Simulation summary

* monoclinic CsRbOsO2F4 in Cm, No. 8, ε_biax = +3% in the (001) plane: SOGGA11 ΔE vs. the undeformed cell 3.172 meV atom⁻¹, half-trace of the in-plane stress tensor (compression negative) 0.991 GPa
* rhombohedral KScSe2 in R-3m, No. 166: GGA-PBEsol (remark: without LO-TO splitting) top zone-centre optical mode 275 cm⁻¹